Calculated properties

the reaction MoO2Cl* → MoOCl* + O* on Mo(110) precovered with 8.0 O per nm², 1.12 nm² cell
functional: optB88-vdW//rev-vdW-DF2
remark: the same calculation in rev-vdW-DF2 missed its lab check on clean surfaces' barriers; the barrier may be too high, as the path starts above the reactants' lowest state; the saddle has no imaginary mode on a rigid slab; the layer rearranges into a higher form than its reference, and a lower one may exist
reverse activation barrier from the separately adsorbed products: 0.69 eV
difference in gas-referenced transition-state energy between the covered and clean surfaces (covered − clean): 1.65 eV